Simulation summary

[LAK on r2SCAN geometries] amorphous In-Ga oxide (In:Ga = 3:1), In atom (bonded to 5 O; 2.40 Å from the defect) at an O vacancy with one H 3.2 Å away (charge -1; as H on metal; the missing O was bonded to 4 In; the metals nearest to the vacant site are In at 1.8 Å, In at 1.8 Å, In at 2.4 Å, In at 3.8 Å and In at 3.8 Å) (remark: such values missed their lab check, which had only other elements; a learned potential made the glass; metals trap two of the electrons, and in HSE06 such forms are almost never as stable as charge +1; the sign means little, as η is near 1): ¹¹⁵In nuclear quadrupole coupling constant (C_Q) = 232 MHz
[r2SCAN] alpha-quartz GeO₂ in P3₁21, palladium atom occupying a germanium lattice site (PdGe): net atomic charge of Pd from Bader analysis, defect charge state +4 = 1.40 e, net atomic charge of Pd from Bader analysis, defect charge state +3 = 1.27 e, net atomic charge of Pd from Bader analysis, defect charge state +1 = 1.57 e, net atomic charge of Pd from Bader analysis, defect charge state 0 = 1.42 e, net atomic charge of Pd from Bader analysis, defect charge state -1 = 1.29 e, net atomic charge of Pd from Bader analysis, defect charge state -2 = 0.90 e
[r2SCAN+rVV10] alpha-cristobalite SiO₂ (101) surface carrying 4.9 × 10¹⁴ single silanols/cm², band of the torsion of OH bonded to Si (mixed with the torsion of NH2 bonded to N; 3 modes per cell) at the reacting site after the step O-MoCl4* + N2H4 → O-MoCl3(NHNH2)* + HCl (earlier: MoCl5 binds at O-H and loses Cl as HCl), cell area 1.6 nm² (remark: such values missed their lab check in r2SCAN+rVV10; the product may have lower forms; less sure, as it couples to atoms that were held): lowest harmonic frequency in the band = 530 cm^-1, max. harmonic freq. in the band = 545 cm^-1
[ωB97X-D3(BJ)] gaseous RuCl2F2: magnitude of the dipole moment = 0.35 D
[r2SCAN] Rh in Fm-3m, free-standing 1.14 nm thick (100) film, 6 atomic layers, with 6.9 Cl atoms/nm² adsorbed in an ordered layer on the top face (remark: not checked against measurements; magnetic here, unlike the bulk, perhaps spuriously): surface binding energy per adsorbed Cl atom with respect to ½ Cl₂ (negative if favourable, not ZPE-corrected) = -2.24 eV
[HSE06] anatase TiO2 in I41/amd, Co on Ti's site, charge -2, spin 3/2, about C2 symmetry, nucleus: Ti with 6 O at 1.83 to 2.00 Å, 3.76 Å from the atom with the most spin, mean of 2 alike (remark: not checked against measurements): ⁴⁷Ti quadrupolar coupling constant = -23.3 MHz, asymmetry parameter η = 0.25
[dielectric-dependent range-separated hybrid r2SCAN] H_i (intralayer) in free-standing monolayer 1T-HfSe₂ (remark: a shallow level, mostly set by the cell's size; depends on the cell's size; the same atoms are lower as another defect; such values missed their lab check): (0/−) CTL above the VBM = 0.53 eV, (0/−) CTL below the CBM = 1.53 eV, CTL (0/-1) w.r.t. vacuum = -5.96 eV
[r2SCAN] m-ZrO₂, carbon-tantalum pair (CO–TaZr), q = -1, 4-fold coordinated O site, host O–Zr bond lengths 2.15–2.27 Å (remark: such values missed their lab check): initial-state O 1s core-level binding-energy shift relative to the perfect crystal (single atom 3.4 Å from the defect center, lower value of the 2 inequivalent sites at that distance) = -0.29 eV, initial-state ΔE_B(O 1s) w.r.t. perfect crystal (one atom at r = 3.4 Å from defect center, higher-valued of 2 site types at this r) = -0.20 eV, defect-induced change in the 1s binding energy of one oxygen atom 3.5 Å from the center of the defect (initial-state model, relative to the perfect crystal) = -0.20 eV, defect-induced change in the 1s binding energy of one oxygen atom 3.7 Å from the center of the defect (initial-state model, relative to the perfect crystal) = -0.21 eV, defect-induced change in the 1s binding energy of one oxygen atom 4.4 Å from the center of the defect (initial-state model, relative to the perfect crystal) = -0.26 eV, defect-induced change in the 1s binding energy of one oxygen atom 4.7 Å from the center of the defect (initial-state model, relative to the perfect crystal) = -0.30 eV
[HSE06] As_Se point defect in suspended monolayer GaSe (remark: such values missed their lab check): (0/−) CTL above the VBM = 1.13 eV, (0/−) CTL below the CBM = 1.72 eV, CTL (0/-1) w.r.t. vacuum = -5.18 eV
[DD-r2SCAN] Si, native silicon interstitial (Siᵢ), M_tot = 1 μ_B at q = +1, M_tot = 0 μ_B at q = 0, metastable state at q = 0 (remark: one charge is never the lowest (negative U); such values missed their lab check): vertical luminescence energy for conduction-band electron capture, initial defect charge +1 = 0.25 eV, vertical electron photoionization energy of the defect in charge state 0 = 0.88 eV, classical (Franck-Condon) emission energy for radiative hole capture at charge 0 = 0.27 eV, optical ionization energy (vertical) for hole detrapping from charge +1 = 0.90 eV
[r2SCAN] beta-Ga2O3 in C2/m, Be on Ga's site, charge -1, at a 4-fold site of Ga, Cs symmetry: mean separation of the defect's beryllium atom from 3 neighbouring oxygen atoms = 1.659 angstrom, total spin magnetic moment = 0 Bohr magnetons
[r2SCAN] a-In–Ga–Zn–O with cation ratio In:Ga:Zn = 1:3:6, O atom (bonded to 4 Zn; to 3 Zn without the defect; 2.59 Å from the defect) at interstitial H (charge -1; as H on metal; nearest metals Zn at 1.7 Å, Zn at 1.9 Å, Zn at 2.0 Å, Zn at 3.1 Å and Zn at 3.4 Å) (remark: not checked against measurements; a learned potential made the glass; usually not the lowest form at this charge; includes a lasting rearrangement of the glass; without the cell's charged background, about 0.2 eV higher per unit of positive charge; with the core hole its sign may differ): ΔE_B(O 1s, initial state) with respect to the pristine-film O average = -0.58 eV, O 1s binding energy shift in the initial-state approximation, relative to the same atom without the defect = 0.26 eV
[PBEsol] bare Ru(0001), band of the antisymmetric Ru-C stretch of CH bonded to two C and Ru (mixed with the skeletal bend at CH bonded to two C and Ru; 2 modes per cell) at the reacting site after the step RuCp2 → C10H9Ru* + H* (RuCp2 dissociates at a C-H bond of a ring), 1.0 nm² cell (remark: not checked against measurements; the product may have lower forms): infrared intensity per cell for polarization perpendicular to the surface = 9.3 km/mol
[PBEsol on HSE06 geometries] 4H-SiC in P6₃mc, mercury atom occupying a silicon lattice site (HgSi), 4H crystal, hexagonal (h) silicon lattice site, Q = +1, electron spin 3/2, roughly C3v defect geometry (remark: such values missed their lab check; not corrected for spin contamination; values under 150 MHz may be the supercell's): D_SS = 105 MHz, magnitude of the zero-field splitting parameter E (spin-spin contribution only) = 0.00 MHz
[PBEsol ΔSCF on r2SCAN+rVV10 geometries] adsorbate-free Co (0001) facet, surface Co atom (bonded to 9 Co, and to O of the adsorbate; 0.1 Å above the adsorbate-free surface's top heavy atom) beside the adsorbed product of the step OMe* → H2C=O* + H* (earlier: OMe is adsorbed alone), adsorbate coverage of 1.19 per nm² (remark: the product may have lower forms; about the mean of a spin-split line): ΔE_B(Co 2p3/2) relative to the substrate line = -0.12 eV
[LAK on r2SCAN geometries] a-In–Ga–Zn–O with cation ratio In:Ga:Zn = 2:3:1, O atom (bonded to 1 In and 2 Ga; 3.73 Å from the defect) at interstitial H (charge +1; as a hydroxyl; nearest metals Ga at 2.4 Å, Ga at 2.5 Å, Ga at 2.9 Å, Ga at 2.9 Å and In at 3.4 Å) (remark: such values missed their lab check; a learned potential made the glass): ¹⁷O C_Q = 5.35 MHz
[RPBE on rescaled PBEsol geometries] cubic Ni in Fm3̄m, (465)-oriented surface, stepped surface with (111) terraces, unreconstructed (remark: not checked against measurements): electron work function = 4.6 eV [lab value: Ni (A1 (fcc), Fm-3m): work function = 5.01 eV (photoelectric emission)]
[r2SCAN] amorphous In-Ga oxide (In:Ga = 1:2), H atom (of a hydroxyl; nearest O at 0.970 and 1.94 Å; its O has In at 2.18 Å (which has 5 O), In at 2.21 Å (5 O)) at interstitial H (charge -1; as a hydroxyl; nearest metals Ga at 2.3 Å, In at 2.5 Å, In at 2.5 Å, In at 2.8 Å and Ga at 3.1 Å) (remark: such values missed their lab check, which had only other elements; a learned potential made the glass; metals trap two of the electrons, and in HSE06 such forms are almost never as stable as charge +1; includes a lasting rearrangement of the glass): ²H NMR quadrupolar coupling parameter C_Q = 0.274 MHz, electric field gradient asymmetry parameter = 0.11
[ωB97M-V//r2SCAN+rVV10] ZrCl₄ adsorption on SH- and H-covered Ge(100)-2×1, one SH and one H per dimer, all SH on the same side of the row, 0.78 intact molecules per nm² (remark: not checked against measurements): energy of adsorption, negative when adsorption is favorable = -1.06 eV
[HSE06 ΔSCF on r2SCAN+rVV10 geometries] hydroxylated rutile SnO₂(110) slab, 4.7 terminal OH and 4.7 μ-OH per nm², surface O atom (bonded to 2 Sn, and to Ga of the adsorbate; 0.7 Å below the adsorbate-free surface's top heavy atom; one of 2 alike) beside the adsorbed product of the step O-H* + O-GaMe2* → (O)2GaMe* + CH4 (earlier: GaMe3 binds at O-H and loses Me as CH4), adsorbate coverage of 0.78 per nm² (remark: its lab check passed, but had no case like this; the product may have lower forms): BE(O 1s) relative to E_vac of the surface prior to adsorption (single-line experimental calibration) = 535.42 eV, ΔE_B(O 1s) relative to the substrate line = -0.61 eV
[r2SCAN] AlAs, diffusion of aluminum-site zinc via aluminum vacancies, path: the lowest for long-range travel, charge -4 (remark: the pair may not be bound; a rival form or path lies close; not checked against measurements): diffusion barrier at -1.5% volume change under isotropic (hydrostatic) strain = 1.749 eV, diffusion barrier at +1.5% volume change under isotropic (hydrostatic) strain = 1.764 eV, E_m at +2% biaxial (001) in-plane strain, most favourable orientation = 1.642 eV, minimum hopping barrier among orientations at ε = -1% under uniaxial stress σ ∥ [110] = 1.700 eV, minimum hopping barrier among orientations at ε = +1% under uniaxial stress σ ∥ [110] = 1.730 eV
[LAK on r2SCAN geometries] GaP (F-43m) with 6.25% of the P atoms replaced by Se (1.5×10²¹ cm⁻³), periodically repeated neutral dopants, lattice constants fixed at the undoped r2SCAN values, no SOC (remark: not checked against measurements): energy shift of the top of the valence band on doping, with the cores of the host atoms lined up = -0.113 eV, spectral weight retained by the valence band edge = 98 %, Se contribution to the valence band maximum = 3.6 %, conduction-band shift ΔE_c relative to the undoped crystal, aligned at the host cores = -0.112 eV, Bloch character retained by the conduction band edge = 84 %, Se character of the CBM = 5.1 %
[r2SCAN+rVV10] a bilayer of GaSe-type Ga2SSe (Se-Ga-Ga-S from the bottom) on ZrS2 in AbC CbbC stacking, sites lettered from the bottom, anions in capitals, strained to a common lattice (remark: not checked against measurements): energy relative to AbC AccA stacking = 68.55 meV per unit cell, spacing of the atomic planes bounding the van der Waals gap = 3.716 angstrom, change in electrostatic potential from the bottom vacuum to the top vacuum = -65.0 mV
[r2SCAN] Zn/Ti co-substituted wurtzite GaN with cation-site fractions of 16.7% Zn and 16.7% Ti, uniform switching path through layered-hexagonal, (0001) film, ε_biax = 0%, one quasirandom Ga₃₂Zn₈Ti₈N₄₈ cell (remark: not checked against measurements): polarisation switching barrier = 407.9 meV per formula unit, E_reversed − E_initial (dopants fixed in place) = -0.2 meV per formula unit, ½ΔP on switching, c-axis component = 129.6 μC/cm2
[r2SCAN+rVV10] SnSSe on ZrS₂ with the Se plane at the interface (Se-Sn-S upward), AbC BcA stacking, site letters run upward, cations lowercase and anions uppercase, layers constrained to equal in-plane lattice constants (remark: not checked against measurements): ΔE relative to AbC AbC stacking = 12.60 meV per unit cell, spacing of the atomic planes bounding the van der Waals gap = 3.178 angstrom, change in electrostatic potential from the bottom vacuum to the top vacuum = -324.7 mV, ω_shear (rigid layers) = 13.4 cm^-1, LB mode frequency (rigid-layer approximation) = 33.0 cm^-1, areal density of electrons transferred from the bottom to the top layer = 0.42 ×10¹² cm⁻²
[r2SCAN] GaN, silicon-vacancy pair (SiGa–VGa), total magnetic moment 1 μB for q = -1 and 0 μB for q = -2 (remark: this method missed its lab check): (−/2−) CTL above the VBM = 1.39 eV, (−/2−) CTL below the CBM = 0.97 eV
[RPBE on rescaled r2SCAN geometries] trigonal Al₃Pd₂ in P3̄m1, isolated 3.1 nm thick (0001) slab, 30 atomic planes, both surfaces ending in Al 1.02 Å above the adjacent Pd plane as cut (remark: not checked against measurements): energy ΔE above the bulk crystalline phase (T = 0 K) = 0.087 eV/atom, excess energy per unit nominal surface area at 0 K = 1.32 J/m^2
[transition-state theory with Eckart tunneling on ωB97M-V//ωB97X-D3(BJ)] the gas-phase protolysis MoH(CH3O)Cp2 + CH3OH → Mo(CH3O)2Cp2 + H2 (remark: this method missed its lab check on rates): log10 of the ratio of reaction rate to collision rate at 100 °C in the high-pressure limit = -31.9, log10 of the ratio of reaction rate to collision rate at 200 °C in the high-pressure limit = -26.2, log10 of the ratio of reaction rate to collision rate at 300 °C in the high-pressure limit = -22.4, log10 of the ratio of reaction rate to collision rate at 400 °C in the high-pressure limit = -19.7
[HSE06] interstitial H near the interface of SiO2 on Si(001) (model 2), 1.2 Å into the Si from interface 1, bonded to 2 Si at charge +1, bonded to 1 O at charge -1 (remark: one site in one model; this method missed its lab check): E(+1/0) − E_V, with E_V of Si = 0.56 eV, trap level depth E_c − E_t for the +1/0 transition, relative to E_c of silicon = 0.57 eV, +1/0 CTL referenced to the VBM of amorphous SiO₂ = 4.32 eV, E_c − E(+1/0), amorphous SiO₂ = 3.15 eV
[HSE06] zinc-blende GaAs in F-43m, Zn on Ga's site next to a vacancy of As, charge -1, spin 1/2, about Cs symmetry, nucleus: Ga with 3 As at 2.49 Å, with the most spin (remark: this charge is never the stable one): integrated spin magnetization in the atom's Voronoi volume = 0.403 electrons, s-projected spin magnetization within the atom's PAW sphere = 0.140 electrons, l = 1 component of the spin population in the atom's PAW sphere = 0.169 electrons, N_d↑ − N_d↓ in the atom's PAW sphere = -0.002 electrons
[PBEsol on HSE06 geometries] h-BN in P6₃/mmc, aluminum-boron pair (AlB–BN), at the measured lattice, charge +1, spin 1/2, about Cs symmetry, nucleus: B with 2 N at 1.40 to 1.46 Å and 1 B at 1.60 Å, 1.6 Å from the atom with the most spin, mean of 2 alike: isotropic component of the boron-11 hyperfine interaction = -14.2 MHz, dipolar hyperfine coupling T of ¹¹B (A∥ = a_iso + 2T) = 2.00 MHz, C_Q(¹¹B) = 3.65 MHz, integrated spin magnetization in the atom's Voronoi volume = 0.035 electrons
[r2SCAN with semicore states] a-InZnO (In:Zn = 5:1), O atom (bonded to 4 In at 2.14 to 2.27 Å), defect-free, melt-quenched sample 3 (remark: such values missed their lab check; a learned potential made the glass): ¹⁷O C_Q = 1.71 MHz